Within DFT-r2SCAN, CuAl3Sb2Te2 (space group Pmc21) is found to have a phonon thermal conductivity κ_ph in the direction where it is highest, from the Boltzmann equation with r2SCAN at 300 K of 14.17 W/(m·K).